Computed values

[transition-state theory on optB88-vdW//r2SCAN+rVV10] bare Cu(111), tricarbonyl(trimethylenemethane)ruthenium adsorbed on a full inhibitor layer of butanethiol (bound by BuSH → C4H9S* + ½ H2; 6.1 per nm²), less one molecule per cell,, 1.48 nm² cell (remark: not checked against measurements; with estimated vibrations): decadic logarithm of the molecular desorption rate constant in s⁻¹ at 150 °C = 9.8, decadic logarithm of the molecular desorption rate constant in s⁻¹ at 250 °C = 11.3, decadic logarithm of the molecular desorption rate constant in s⁻¹ at 350 °C = 12.3
[DFT-HSE06] wurtzite ZnO with Na on 25% of the cation sites and Ga on 25% of the cation sites, stress-free, one quasi-random Zn24Na12Ga12O48 cell, single domain (remark: not checked against measurements): C11 = 150 GPa, C12 = 79 GPa, C13 = 73 GPa, C33 = 151 GPa, C44 = 37 GPa
[HISS] Si dangling bond with two Si and one O back bonds near the Si(001)/HfO2 interface, 0.6 Å into the Si from interface 2, the lower (001) face of Si against HfO2, total charge +1, reaction: Si-H + H on an anion → bare Si + H2 (remark: one path at one site in one model; the reactants have a lower arrangement; the same calculation in HSE06 missed its lab check): initial-state energy relative to the isolated neutral dangling bond, gas-phase H2 and a hole at the Si valence-band maximum = -2.17 eV
[r2SCAN-D4//ωB97X-D3(BJ)] Mg–S bond in gas-phase MgS (remark: not checked against measurements): BDE(0 K) = 2.33 eV
[ωB97X-D3(BJ)] gaseous MoMeF2, name: difluoro(methyl)molybdenum: r(Mo-C) = 2.094 Å, distance from central Mo to ligand F = 1.867 Å, ∠C–Mo–F = 116 °, angle subtended at Mo by two F atoms = 127 °
[r2SCAN+rVV10+SOC] P on S's site beside a vacancy of S in the same plane in free-standing monolayer 2H-WS2 (remark: such values missed their lab check): acceptor ionization energy (0/-1) = 0.46 eV, (0/-1) defect level below the bottom of the conduction band = 1.25 eV, (0/-1) transition level referenced to vacuum = -5.26 eV
[r2SCAN+rVV10] t-Hf0.5Zr0.5O2:Ga (P42/nmc) with 12.5% Ga on the cation sublattice and 3.12% charge-compensating V_O on the O sublattice, epitaxially strained to the (001) plane of the polar phase at 0% biaxial strain, in its own lowest-energy orientation, single Hf14Zr14Ga4O62 SQS (remark: the tetragonal cell is distorted, and is tetragonal only on average): effective coordination number of oxygen = 3.1, average length of bonds to O = 2.103 Å
[DFT-HSE06] an O vacancy near the interface of amorphous HfO2 on amorphous SiO2, 5.5 Å into the amorphous HfO2 from interface 1, total charge +2, reaction: H in the O vacancy + H on a nearby anion → the vacancy + H2 (remark: one path at one site in one model; the products have a lower arrangement; not checked against measurements): reverse energy barrier = 0.32 eV, energy difference between final and initial states, E_f − E_i = 0.74 eV
[dielectric-dependent range-separated hybrid r2SCAN] an adatom of O on free-standing monolayer SnSe (puckered) (remark: the same atoms are lower as another defect; an unsure charge correction; such values missed their lab check): (0/-2) defect level above the top of the valence band = 1.24 eV, (0/-2) defect level below the bottom of the conduction band = 0.95 eV, (0/-2) transition level referenced to vacuum = -3.84 eV
[PBE0-D3(BJ)] gas-phase reaction TiF3(OH) → TiF2(OH) + F: enthalpy of bond dissociation at 298 K = 545.0 kJ/mol, ΔS_rxn at 298 K and 1 bar = 142 J/(mol K)
[DD-r2SCAN] monoclinic GaInO4Zn in No. 10, substitutional rhenium impurity at the gallium site, cation-ordered phase, lowest-total-energy configuration at each defect charge (remark: the supercell may bias an open shell's anisotropy; not checked against measurements): algebraically smallest eigenvalue of P_ij, the elastic dipole tensor, in the +2 charge state with E_F at the valence-band edge (positive if the crystal expands) = 5.9 eV, intermediate principal component of the defect elastic dipole in charge state +2, Fermi energy at the valence-band maximum, positive for a defect that expands the host = 9.1 eV, largest principal elastic dipole component, q = +2, Fermi level referenced to and set at the VBM (positive sign for lattice dilation) = 17.9 eV
[rev-vdW-DF2] Zn substituting for one Ni atom at a depth of 0.1 Å in Ni/Si-terminated NiSi(010), axis convention b < a < c, Zn relaxes away from the substitutional site: Zn z-coordinate relative to the top atoms of the clean slab (positive towards vacuum) = 0.51 Å, off-center displacement of Zn = 0.85 Å, closest zinc–nickel contact distance = 2.44 Å, closest zinc–silicon contact distance = 2.57 Å, QTAIM charge of Zn = 0.24 e, largest host-lattice atomic displacement u_max = 0.98 Å
[DFT-r2SCAN] c-Si, tin–nitrogen defect pair (Sn_Si–N_i), q = +1 (remark: such values missed their lab check; one k-point can split like atoms by about 0.3 eV; the frozen core may make Si's shifts 10 to 20% too large): ΔE_B(Si 2p) w.r.t. perfect bulk (initial-state approx., 1 atom, 4.1 Å from defect center) = 0.49 eV, initial-state Si 2p core-level binding-energy shift relative to the perfect crystal, averaged over 2 atoms 4.2 Å from the defect center = 0.36 eV, initial-state Si 2p core-level binding-energy shift relative to the perfect crystal, averaged over 2 atoms 4.5 Å from the defect center = 0.21 eV, initial-state Si 2p core-level binding-energy shift relative to the perfect crystal, averaged over 2 atoms 4.7 Å from the defect center = 0.08 eV, ΔE_B(Si 2p) w.r.t. perfect bulk (initial-state approx., 1 atom, 5.4 Å from defect center) = 0.40 eV, ΔE_B(Si 2p) w.r.t. perfect bulk (initial-state approx., 1 atom, 6.0 Å from defect center) = 0.34 eV
[HSE06 on r2SCAN geometries] one Mo interstitial in phosphorus-doped silica glass with one P per eight Si, charge state 0, averaged over the lowest-energy site in each cell (remark: not checked against measurements; the glass is a bond-switching model): E_sol vs. isolated Mo atom = -1.99 eV
[a collision-limit estimate on ωB97M-V//PBE0-D3(BJ)] the gas-phase reaction BiH2(vinyl) → BiH2 + vinyl (remark: not checked against measurements): maximum possible log10 k∞ at 200 °C, k∞ in s⁻¹ = -7.3, maximum possible log10 k∞ at 300 °C, k∞ in s⁻¹ = -2.8, maximum possible log10 k∞ at 400 °C, k∞ in s⁻¹ = 0.3
[transition-state theory with Eckart tunneling on PW6B95-D3(BJ)//ωB97X-D3(BJ)] gas-phase abstraction reaction of ScBr3 with SiH3 to give ScBr2 and SiH3Br (remark: not checked against measurements; in ωB97M-V at 300 °C it's limited by the products' separation, so only an upper bound; overstated, as the saddle lies below the reactants): log10 of the high-pressure-limit rate constant (cm³ molecule⁻¹ s⁻¹) at 100 °C = -15.0, log10 of the high-pressure-limit rate constant (cm³ molecule⁻¹ s⁻¹) at 200 °C = -13.9, log10 of the high-pressure-limit rate constant (cm³ molecule⁻¹ s⁻¹) at 300 °C = -13.1, log10 of the high-pressure-limit rate constant (cm³ molecule⁻¹ s⁻¹) at 400 °C = -12.5